DFT results

1. GaAlPAs (R3m), -0.5% biaxial strain in the (11-20) plane: PET-OMAD-S (machine-learned potential) E_strain 0.465 meV/atom, average in-plane stress (σxx + σyy)/2 (tensile > 0) -0.722 GPa
2. C₂NiY (Amm2, No. 38), -2% (001) biaxial strain: PET-OMAD-S (machine-learned potential) E_strain 8.205 meV/atom, average in-plane stress (σxx + σyy)/2 (tensile > 0) -5.631 GPa
3. BiBr₅ISb, atomically thin sheet, isotropic in-plane strain of +1.5%: LDA E_strain 1.373 meV/atom, average in-plane stress (tensile positive) 0.248 N/m
4. Pb4C3Ge (P-4m2), +3% biaxial strain in the (001) plane: PBEsol (remark: doubtful) E_strain 11.17 meV/atom
5. TiO2 (Pnma), +4.5% biaxial strain in the (010) plane, other dimensions held: Buckingham (force field) (remark: doubtful: it relaxed to a cell whose proportions differ from the given one's by over 8%) E_strain 51.34 meV/atom, average in-plane stress (σxx + σyy)/2 (tensile > 0) 9.529 GPa
6. HfO₂ (C2/m, No. 12), +0.8% (100) biaxial strain: vdW-DF2 E_strain 1.485 meV/atom, average in-plane stress (σxx + σyy)/2 (tensile > 0) 1.930 GPa
7. N₂O₃Zr₃ (Cmcm, No. 63), -0.5% axial strain in the [001] direction: PET-OMAD-S (machine-learned potential) E_strain 0.254 meV/atom, longitudinal stress in uniaxial tension (+) or compression (−) -1.196 GPa
8. HfO₆Si₂ (C222, No. 21), -1.6% (100) biaxial strain: PET-OMat-S (machine-learned potential) E_strain 3.873 meV/atom, average in-plane stress (σxx + σyy)/2 (tensile > 0) -2.241 GPa
9. orthorhombic CaCl₂ (Pnnm, No. 58), +1% (100) biaxial strain: MACE-MPA-0 (machine-learned potential) (remark: doubtful) E_strain 0.794 meV/atom, average in-plane stress (σxx + σyy)/2 (tensile > 0) 0.379 GPa
10. Ag₂Br₂INa (P3m1, No. 156), +3% (112̄0) biaxial strain: PBEsol E_strain 4.986 meV/atom, average in-plane stress (σxx + σyy)/2 (tensile > 0) 1.004 GPa
11. MgO₃Zn₂ (Cm, No. 8), +1.5% biaxial (001) strain at constant perpendicular cell length: PET-OMAD-S (machine-learned potential) E_strain 4.751 meV/atom, average in-plane stress (σxx + σyy)/2 (tensile > 0) 4.168 GPa
12. GeHfO₈Sn₂ (Pmmm, No. 47), -1.6% (100) biaxial strain: r2SCAN E_strain 7.352 meV/atom, average in-plane stress (σxx + σyy)/2 (tensile > 0) -6.212 GPa